NiCl2(10-14) surface, ligand transfer Cl* + Ga(CH3)3 → CH3* + GaCl(CH3)2, which hands CH3 to a top Ni atom (originally bonded to 5 Cl), 1.44 nm² cell | HSE06-D3(BJ)//r²SCAN+rVV10 (remark: not checked against measurements; its electronic state is in doubt; the product has a lower form) | ΔE_r from isolated reactants to desorbed products 1.46 eV | E_des of the gaseous product 1.04 eV
the reaction Al(CH3CH(CH2)CH3)2F* → Al(CH3CH(CH2)CH3)F* + CH3CH(CH2)CH3* on Al-terminated Ni2Al3(10-11) | RPBE//rev-vdW-DF2 (remark: this method puts whole depositions too far uphill) | surface reaction energy ΔE, each adsorbate in its own cell -0.32 eV
SiN(CH3)2* + H* → HN(CH3)2* + Si* step on the Co/Si-terminated (110) facet of CoSi2 | rev-vdW-DF2 (remark: not checked against measurements) | surface reaction energy ΔE, each adsorbate in its own cell 0.31 eV
Al(CH3O)–I bond-breaking step Al(CH3O)I* → Al(CH3O)* + I* on Al-terminated D023-ZrAl3(110) | rev-vdW-DF2 (remark: this method puts whole depositions too far uphill) | surface reaction energy ΔE, each adsorbate in its own cell 0.35 eV
α-cristobalite SiO2(101) with 4.9 NH2 per nm², etch step (*O)3SiF + HF(g) + H2O(g) → (*O)2SiF2 + *OH + H2O(g) (HF breaking the Si-O back bond, with H2O as the proton's relay), 1.63 nm² cell | RPBE//r²SCAN+rVV10 (remark: not checked against measurements; the surface is metastable, as it has a lower form) | relative energy of the separated products (separated reactants = 0) 0.42 eV | reaction energy ΔE at the most favourable site found (isolated reactants to isolated products) -0.11 eV | reaction energy before product desorption (relative to isolated reactants) 0.24 eV
H/Si(110) at a coverage of one H on every top-layer Si atom, etch step (*Si)(*SiH)2Si(OH) + H2O2(g) → (*Si)(*SiH)Si(OH)2 + *SiH(OH) (H2O2 breaking the Si-Si chain bond), 1.25 nm² cell | r²SCAN+rVV10 (remark: not checked against measurements) | product energy relative to the separated reactants -4.20 eV
amorphous Si3N4 surface terminated with 4.3 NH2 and 4.3 NH per nm², etch step (*N)SiF3 + HF(g) + H2O(g) → *NH + H2O(g) + SiF4(g) (HF breaking the last Si-N back bond, with H2O as the proton's relay; once the site has reacted with 2 HF), at the Si that starts bonded to F at 1.58, F at 1.58, F at 1.58 and N at 1.67 Å, whose 1.67 Å bond breaks, 1.16 nm² cell | r²SCAN+rVV10 (remark: not checked against measurements; its edge-sharing tetrahedra may be unusually reactive; one patch of a glass that a learned potential made; one site of one small amorphous model; the surface is metastable, as it has a lower form) | relative energy of the separated products (separated reactants = 0) -0.14 eV | reaction energy before product desorption (relative to isolated reactants) -1.06 eV | E_des (both gaseous products together) 0.93 eV
the reaction WCl6* → WCl5* + Cl* on Si-terminated tetragonal WSi2(112) precovered with 4.8 CH3 per nm², 1.24 nm² cell | rev-vdW-DF2 (remark: this method puts whole depositions too far uphill; includes a transfer of charge that depends on the cell, and is probably overstated; an adsorbed state may be short-lived) | surface reaction energy ΔE, each adsorbate in its own cell 0.29 eV
elementary step CH3CH2OH* ⟶ CH3CHOH* + H* on a Ru(0001) surface precovered with hexafluoroacetylacetonate at 1.3 nm⁻², 1.59 nm² cell, hfac: hexafluoroacetylacetonate | RPBE//rev-vdW-DF2 (remark: not checked against measurements) | surface reaction energy ΔE, each adsorbate in its own cell 0.32 eV
dissociation of adsorbed CH2C(C)CH2 into adsorbed CH2C(C)CH and H on the Al/Ru-terminated RuAl(110) surface | rev-vdW-DF2 (remark: not checked against measurements) | surface reaction energy ΔE, each adsorbate in its own cell -0.04 eV
Al(CH3CH(CH2)CH3)2(ads) + CuI(ads) → Al(CH3CH(CH2)CH3)2I(ads) + Cu(ads) on θ-CuAl2(101) with mixed Al/Cu termination | r²SCAN+rVV10//rev-vdW-DF2 (remark: this method puts whole depositions too far uphill) | surface reaction energy ΔE, each adsorbate in its own cell 0.24 eV
H12Si108 model of a-Si:H with 10% H, reaction Si-H + NH3 → Si-NH2 + H2 of one molecule with one Si-H bond, at one 1.51 Å bond picked for a low product, with the attacked Si bonded to 1 H and 3 Si, and the leaving H to 1 Si | rev-vdW-DF2 on r²SCAN+rVV10 geometries (remark: the same calculation in r2SCAN+rVV10 missed its lab check on reaction energies; a learned potential made the glass; some cells of the glass have a lower form) | E(reacted glass) + E(gas-phase by-product) − E(pristine glass) − E(gas-phase reactant) -0.49 eV
the reaction SiH2I2* → SiHI2* + H* on Si-terminated NbSi2(10-12) precovered with 7.8 CH3O per nm², 1.53 nm² cell | rev-vdW-DF2 (remark: not checked against measurements; the surface itself rearranges; it may split as it lands; includes a transfer of charge that depends on the cell, and is probably overstated) | surface reaction energy ΔE, each adsorbate in its own cell 0.41 eV
FSG dielectric (SiOF) with [F] = 7 at.% (Si36F8O68), reaction Si-O + H2S → Si-SH + H-O of one molecule with one Si-O bond, at one 1.63 Å bond picked for a low product, with the attacked Si bonded to 4 O, and the leaving O to 2 Si at an angle of 128° to the bond | r²SCAN on r²SCAN+rVV10 geometries (remark: the same calculation in r2SCAN+rVV10 missed its lab check on reaction energies; the glass is a bond-switching model) | ΔE_rxn (vs. free molecule + empty glass, negative = favourable) 0.39 eV
amorphous AlN, reaction Al-N + H2S → Al-SH + H-N of one molecule with one Al-N bond, at one 1.87 Å bond picked as typical, with the attacked Al bonded to 4 N, and the leaving N to 3 Al at angles of 110° and 114° to the bond | r²SCAN on r²SCAN+rVV10 geometries (remark: the same calculation in r2SCAN+rVV10 missed its lab check on reaction energies; a learned potential made the glass; other bonds change too; the search is unsure in glasses with a metal; the molecule falls apart with no barrier; the attacked bond doesn't fully break) | ΔE_rxn (vs. free molecule + empty glass, negative = favourable) 3.92 eV
the reaction CHCHCCH* → C2H2* + CHC* on Hf/N-terminated HfN(100) | rev-vdW-DF2 (remark: not checked against measurements) | surface reaction energy ΔE, each adsorbate in its own cell 0.76 eV
N2H4* → NH2NH* + H* on Rh(111) precovered with 9.9 CO/nm², 1.01 nm² cell | rev-vdW-DF2 (remark: not checked against measurements) | surface reaction energy ΔE, each adsorbate in its own cell 0.42 eV
surface reaction Ir(CH2CHCH2)3(ads) + O(ads) → Ir(CH2CHCH2)2(ads) + CH2CH(CH2)O(ads) on Ir(100) | rev-vdW-DF2 (remark: this method puts whole depositions too far uphill) | surface reaction energy ΔE, each adsorbate in its own cell -3.92 eV
Al(N(CH3)2)2Cl* ⟶ Al(N(CH3)2)2* + Cl* over Al/Cu-terminated η2-CuAl(001) (cell axes b < c < a) | r²SCAN+rVV10//rev-vdW-DF2 (remark: this method puts whole depositions too far uphill) | surface reaction energy ΔE, each adsorbate in its own cell 0.13 eV
the reaction Si3H8* → SiH3SiHSiH3* + H* on Si-terminated MnP-type RhSi(011) (axes b < a < c) precovered with 4.4 PF3 per nm², 1.58 nm² cell | rev-vdW-DF2 (remark: not checked against measurements; it may split as it lands; an adsorbed state may be short-lived) | surface reaction energy ΔE, each adsorbate in its own cell 0.15 eV
reaction CO* → C* + O* on Al-terminated γ-TiAl(110) precovered with 17.5 Al per nm², 1.37 nm² cell | RPBE//rev-vdW-DF2 (remark: not checked against measurements) | surface reaction energy ΔE, each adsorbate in its own cell -1.71 eV
bond scission in SiBrI3* yielding SiI3* + Br* on hexagonal MoSi2(10-11) terminated by Si atoms | r²SCAN+rVV10//rev-vdW-DF2 (remark: not checked against measurements; the surface itself rearranges; an adsorbate has partly split) | surface reaction energy ΔE, each adsorbate in its own cell -1.73 eV
amorphous SiBCN with 8 at.% H (Si28B24N54C8H10 model), reaction Si-N + HBr → Si-Br + H-N of one molecule with one Si-N bond, at one 1.78 Å bond picked for a low transition state, with the attacked Si bonded to 3 N and 1 C, and the leaving N to 3 Si at angles of 107° and 119° to the bond | r²SCAN on r²SCAN+rVV10 geometries (remark: the same calculation in r2SCAN+rVV10 missed its lab check on reaction energies; the glass is a bond-switching model; other bonds change too; this glass's gap and easiest reactions may be those of defects; the molecule splits at another bond first; the attacked bond doesn't fully break) | ΔE_rxn (vs. free molecule + empty glass, negative = favourable) -0.24 eV
the reaction SiH2SiH2SiH2* → SiH2SiH2* + SiH2* on Si-terminated Mo5Si3(110) | RPBE//rev-vdW-DF2 (remark: not checked against measurements) | surface reaction energy ΔE, each adsorbate in its own cell 0.21 eV